{"formula": "Ir3Ge7-type Mo3Sb7", "xc": "r²SCAN", "density [g/cm³]": 8.51, "energy above competing phases [meV/atom]": 1, "cohesive energy [eV/atom]": 3.47, "states at Fermi level [per eV per atom]": 0.90}
{"formula": "AcIrGaSn2", "sg": "P4/nmm", "case": "non-spin-polarized", "xc": "r²SCAN", "density [g/cm³]": 9.68, "cohesive energy [eV/atom]": 4.52, "states at Fermi level [per eV per atom]": 0.507}